{"compound": "alpha-quartz silica", "space_group": "No. 154", "system": "magnesium–nitrogen complex (MgSi–NO), q = +2, S = 1/2, approximately C1 symmetry", "method": "PBEsol on HSE06 geometries", "sum of Mg atomic spin populations [electrons]": 0.01, "sum of N atomic spin populations [electrons]": 0.72, "sum of O atomic spin populations [electrons]": 0.24, "sum of Si atomic spin populations [electrons]": 0.04}
{"compound": "MgO", "space_group": "Fm-3m", "system": "vacancy of Mg next to a vacancy of O, charge +1, spin 1/2, about C4v symmetry", "method": "DD-PBE0 on HSE06 geometries", "sum of Mg atomic spin populations [electrons]": -0.01, "sum of O atomic spin populations [electrons]": 1.01}